First-principles data

| Compound | Symmetry | System | Theory | Remark | Eem^vert (h⁺ capture, initial q = -4) [eV] |
|---|---|---|---|---|---|
| monoclinic HfO₂ | P2₁/c | C at an interstitial site (Cᵢ), N↑ − N↓ equivalent to 1 μB at q = -3 and 0 μB at q = -4, higher-lying local minimum at q = -4 | hybrid DFT (HSE06) | one charge is never the lowest (negative U); the same atoms are lower as another defect; the host also self-traps holes; such energies were too low in their lab check | 2.87 |